{"compound": "gaseous TiHF2⁺", "system": "singlet, cation of: difluorohydridotitanium", "method": "ωB97X-D3(BJ)", "d(Ti–H) [angstrom]": 1.629, "central atom–ligand distance d(Ti–F) [angstrom]": 1.688, "θ_F-Ti-F [deg]": 113, "bond angle ∠(F–Ti–H) [deg]": 103}
{"compound": "gaseous TiH2F⁻", "system": "triplet, anion of: fluorodihydridotitanium", "method": "ωB97X-D3(BJ)", "central atom–ligand distance d(Ti–H) [angstrom]": 1.867, "d(Ti–F) [angstrom]": 1.876, "bond angle ∠(F–Ti–H) [deg]": 122, "θ_H-Ti-H [deg]": 115}
{"compound": "gas-phase ligand-exchange reaction TiBr4 + SiH(CH3)3 → TiHBr3 + SiBr(CH3)3", "method": "ωB97X-D3(BJ)", "new Ti–H bond length in the first product [angstrom]": 1.65, "Ti-H Mayer BO (bond formed, product 1)": 0.97, "Hirshfeld charge of Ti in the first product [e]": 0.34, "interatomic distance R(Si-Br) of the newly created bond in the second product [angstrom]": 2.24, "Mayer bond order (MBO) of the newly formed Si–Br bond in the second product": 1.06, "Hirshfeld charge on Si in the second product [e]": 0.37}
{"compound": "the gas-phase ligand exchange TiF4 + SiH(CH3)3 → TiHF3 + SiF(CH3)3", "method": "ωB97X-D3(BJ)", "new Ti–H bond length in the first product [angstrom]": 1.67, "Ti-H Mayer BO (bond formed, product 1)": 0.97, "Hirshfeld charge of Ti in the first product [e]": 0.75, "interatomic distance R(Si-F) of the newly created bond in the second product [angstrom]": 1.62, "Mayer bond order (MBO) of the newly formed Si–F bond in the second product": 1.07, "Hirshfeld charge on Si in the second product [e]": 0.45}
{"compound": "gaseous TiHCl⁺", "system": "doublet, cation of: chlorohydridotitanium", "method": "ωB97X-D3(BJ)", "d(Ti–H) [angstrom]": 1.654, "d(Ti–Cl) [angstrom]": 2.110, "bond angle ∠(Cl–Ti–H) [deg]": 110}
{"compound": "the gas-phase ligand exchange Ti(N(CH3)2)2Cl2 + AlH3 → TiH(N(CH3)2)Cl2 + AlH2(N(CH3)2)", "method": "ωB97X-D3(BJ)", "new Ti–H bond length in the first product [angstrom]": 1.67, "Ti-H Mayer BO (bond formed, product 1)": 0.95, "Hirshfeld charge of Ti in the first product [e]": 0.43, "interatomic distance R(Al-N) of the newly created bond in the second product [angstrom]": 1.77, "Mayer bond order (MBO) of the newly formed Al–N bond in the second product": 1.20, "Hirshfeld charge on Al in the second product [e]": 0.49}
{"compound": "gaseous TiH4", "method": "PBE0-D3(BJ)", "Ti-H bond distance, center to ligand [angstrom]": 1.694, "intrinsic atomic orbital (IAO) charge of the central Ti atom [e]": 1.22, "q_Bader(Ti), central atom [e]": 1.91}
{"compound": "gas-phase ligand-exchange reaction TiI4 + BH3 → TiHI3 + BH2I", "method": "ωB97X-D3(BJ)", "new Ti–H bond length in the first product [angstrom]": 1.65, "Ti-H Mayer BO (bond formed, product 1)": 0.97, "Hirshfeld charge of Ti in the first product [e]": 0.24, "interatomic distance R(B-I) of the newly created bond in the second product [angstrom]": 2.10, "Mayer bond order (MBO) of the newly formed B–I bond in the second product": 1.36, "Hirshfeld charge on B in the second product [e]": 0.12}
{"compound": "gaseous TiH2F2⁻", "system": "doublet, anion of: difluorodihydridotitanium", "method": "ωB97X-D3(BJ)", "central atom–ligand distance d(Ti–H) [angstrom]": 1.789, "central atom–ligand distance d(Ti–F) [angstrom]": 1.842, "θ_F-Ti-F [deg]": 125, "bond angle ∠(F–Ti–H) [deg]": 106, "θ_H-Ti-H [deg]": 106}
{"compound": "the gas-phase ligand exchange TiBr4 + Si2H6 → TiHBr3 + SiH3SiH2Br", "method": "ωB97X-D3(BJ)", "new Ti–H bond length in the first product [angstrom]": 1.65, "Ti-H Mayer BO (bond formed, product 1)": 0.97, "Hirshfeld charge of Ti in the first product [e]": 0.34, "interatomic distance R(Si-Br) of the newly created bond in the second product [angstrom]": 2.23, "Mayer bond order (MBO) of the newly formed Si–Br bond in the second product": 1.11, "Hirshfeld charge of the reaction-site Si atom in the second product [e]": 0.22}
{"compound": "gaseous TiH", "method": "PBE0-D3(BJ)", "Ti-H bond distance, center to ligand [angstrom]": 1.757, "intrinsic atomic orbital (IAO) charge of the central Ti atom [e]": 0.40, "q_Bader(Ti), central atom [e]": 0.58}